Calculated properties

compound & symmetry & case & method & result \\
\hline
NbO$_8$V$_2$W & Pmmm, #47 & - & GGA-PBE & mean distance from Nb to its 6 nearest neighbours 1.995 Å \\
WMoS2Se2 & P3m1 & neutral S vacancy (next to 3 W), under -1.5% of biaxial strain in the (0001) plane, 24-atom cell, from the pure elements & rVV10 & defect formation energy 2.91 eV \\